## bare Rh(111), surface Rh atom (bonded to 9 Rh, and to F of the adsorbate; level with the adsorbate-free surface's top heavy atom; one of 3 alike) beside adsorbed atomic F, coverage 1.01 per nm²
PBEsol ΔSCF on r²SCAN+rVV10 geometries results
remark: its lab check passed, but had no case like this
core-level Rh 3d5/2 binding energy (from the Fermi level, calibrated to one measured line): 306.84 eV
core-level Rh 3d5/2 binding-energy shift (relative to the substrate's own line): -0.38 eV